Calculated properties

YAsTe (001) (Pnma), film thickness 8.0 Å by r²SCAN (remark: doubtful) → work function 5.00 eV
Rb-Au-Bi compound Rb$_{2}$AuBi (Cmcm), Sr$_{Rb}$ center, 1 in every 16 substituted by HSE06 → computed widest band gap in the vicinity of the Fermi level 0.941 eV, computed HOMO-LUMO gap 0.000 eV
zirconium titanium selenide ZrTi$_{2}$Se$_{6}$ (C2/m), sheet, layer number N = 1 by HISS+SOC → computed minimum direct band gap 0.785 eV
La3Pd2CuAl3 (P-62m) by PBEsol → compression modulus 84 GPa
Mn6Co2Al7Ge (I4mm), middle pair by r²SCAN (remark: doubtful: the reference from which the result counts may be unsound) → energy of the pair relative to the two isolated defects 0.094 eV
vanadium platinum nitride V$_{3}$PtN (Pm$\bar{3}$m) by rMS-RPBEl → density of states N(E) averaged over approximately E$_{F}$ ± 0.4 eV 0.910 states/eV per atom
Y-Ru-Al-Sn compound Y$_{3}$RuAl$_{3}$Sn$_{2}$ (P$\bar{6}$2m), (10$\bar{1}$0) face, film thickness 6.2 Å by PBEsol+DMFT → computed energy gap 0.00 eV
titanium tantalum niobium germanide TiTa$_{3}$Nb$_{2}$Ge$_{3}$ (R3) by LDA → density of states N(E) averaged over approximately E$_{F}$ ± 0.4 eV 0.580 states/eV per atom